Calculated properties

Crystal & Space group & Theory & Result \\
\hline
Ni₄IrGa₅ & P4/mmm & r2SCAN & formation energy from the elements -0.37 eV/atom \\
RbMgAlH6 & Imma & r2SCAN shifted to the HSE06 gap & refractive index in the long-wavelength limit 1.80; electronic contribution to the dielectric constant 3.24; index of refraction n for 589 nm light 1.85; birefringence Δn at long wavelengths 0.015; optical anisotropy Δn (589 nm) 0.015; Abbe's number 25 \\